Simulation summary

gaseous BH3(CO), name: carbonyltrihydridoboron; ωB97M-V//ωB97X-D3(BJ); H(1s) character of the hole left by vertical ionisation 48 %; B(2p) character of the hole left by vertical ionisation 36 %; O(2p) character of the hole left by vertical ionisation 7 %; ionized-orbital character not attributable to occupied free-atom shells (vertical ionization) 7 %; RMS radius of the vertically ionized orbital 1.4 Å
gaseous SiF3(OSiH3), name: trifluoro(siloxy)silane; ωB97M-V//ωB97X-D3(BJ); H(1s) character of the hole left by vertical ionisation 43 %; O(2p) character of the hole left by vertical ionisation 35 %; Si(3p) character of the hole left by vertical ionisation 16 %; RMS radius of the vertically ionized orbital 1.7 Å
gaseous InH2F, name: fluorodihydridoindium; ωB97M-V//ωB97X-D3(BJ); H(1s) character of the hole left by vertical ionisation 57 %; F(2p) character of the hole left by vertical ionisation 23 %; In(5p) character of the hole left by vertical ionisation 15 %; RMS radius of the vertically ionized orbital 1.9 Å
gaseous BH2F, name: fluoroborane; ωB97M-V//ωB97X-D3(BJ); H(1s) character of the hole left by vertical ionisation 48 %; F(2p) character of the hole left by vertical ionisation 27 %; B(2p) character of the hole left by vertical ionisation 20 %; ionized-orbital character not attributable to occupied free-atom shells (vertical ionization) 5 %; RMS radius of the vertically ionized orbital 1.4 Å
gaseous [GaH3]2, name: gallium trihydride dimer; ωB97M-V//ωB97X-D3(BJ); H(1s) character of the hole left by vertical ionisation 69 %; Ga(4p) character of the hole left by vertical ionisation 27 %; RMS radius of the vertically ionized orbital 2.4 Å
gaseous YH(vinyl)2, name: hydridodivinylyttrium; ωB97M-V//ωB97X-D3(BJ); H(1s) character of the hole left by vertical ionisation 48 %; C(2p) character of the hole left by vertical ionisation 30 %; Y(4d) character of the hole left by vertical ionisation 11 %; RMS radius of the vertically ionized orbital 2.1 Å
gaseous TiH4, name: titanium tetrahydride; ωB97M-V//ωB97X-D3(BJ); H(1s) character of the hole left by vertical ionisation 60 %; Ti(3d) character of the hole left by vertical ionisation 35 %; RMS radius of the vertically ionized orbital 1.6 Å
gaseous GeH4, name: germane; ωB97M-V//ωB97X-D3(BJ); H(1s) character of the hole left by vertical ionisation 58 %; Ge(4p) character of the hole left by vertical ionisation 38 %; ionized-orbital character not attributable to occupied free-atom shells (vertical ionization) 4 %; RMS radius of the vertically ionized orbital 1.6 Å